crystal; symmetry; theory; incompressibility [GPa]
TaNb5C3; R3, rhombohedral; PET-MAD-S 1.6 (machine-learned potential); 210
TaMo2Si6; C222; PBEsol; 212
Zn2Mg2SeTe3; R3m, rhombohedral; PET-OMat-S (machine-learned potential); 40
SrCaNi2Ag2Si4; C222, orthorhombic; HISS; 98